Computed values

We ran r²SCAN+U+rVV10 on molybdenum oxytrifluoride (Cm, No. 8) and found that its nearest neighbours (Mo–O) is 1.74 Å and its nearest neighbours (Mo–F) is 1.84 Å.

When CuZnCr4S8 (F-43m) is calculated with r²SCAN, the nearest neighbours (Cu–S) is 2.28 Å, the nearest neighbours (Zn–S) is 2.31 Å and the nearest neighbours (Cr–S) is 2.39 Å.

We ran r²SCAN+U on UTi2O6 (C2/m, No. 12) and found that its nearest neighbours (Ti–O) is 1.87 Å and its nearest neighbours (U–O) is 2.24 Å.

When Bi2WO4(TeO3)2 (C2/c) is calculated with r²SCAN+rVV10, the nearest neighbours (W–O) is 1.77 Å, the nearest neighbours (Te–O) is 1.89 Å and the nearest neighbours (Bi–O) is 2.25 Å.

We ran r²SCAN on YbPtIn2 (Cmcm, No. 63) and found that its nearest neighbours (Pt–In) is 2.77 Å and its nearest neighbours (Yb–Pt) is 2.97 Å.

When Ca2ZnO3 (Cmc21, No. 36) is calculated with r²SCAN, the nearest neighbours (Zn–O) is 1.94 Å and the nearest neighbours (Ca–O) is 2.20 Å.

We ran r²SCAN on TmMo6S8 (R-3, No. 148) and found that its nearest neighbours (Mo–S) is 2.41 Å and its nearest neighbours (Tm–S) is 2.66 Å.

We ran r²SCAN on potassium niobate (Amm2, No. 38) and found that its nearest neighbours (Nb–O) is 1.87 Å and its nearest neighbours (K–O) is 2.74 Å.

When Ca4DyO(BO3)3 (Cm, No. 8) is calculated with r²SCAN, the nearest neighbours (B–O) is 1.37 Å, the nearest neighbours (Dy–O) is 2.22 Å and the nearest neighbours (Ca–O) is 2.31 Å.

When TlBS2 (R-3m) is calculated with r²SCAN, the nearest neighbours (B–S) is 1.90 Å and the nearest neighbours (Tl–S) is 3.05 Å.

We ran r²SCAN+U on BaNdFe2O5 (Pmma, No. 51) and found that its nearest neighbours (Fe–O) is 1.88 Å, its nearest neighbours (Nd–O) is 2.47 Å and its nearest neighbours (Ba–O) is 2.82 Å.

When lithium hexafluoromanganate(IV) (P-3m1, No. 164) is calculated with r²SCAN+U, the nearest neighbours (Mn–F) is 1.81 Å and the nearest neighbours (Li–F) is 1.97 Å.